Calculated properties

Ag4PbSiS6 in Cm
functional: MS1
Ag2PbS3–Ag2SiS3 mixing energy (Cmc21 endmembers as reference): 2.085 meV atom⁻¹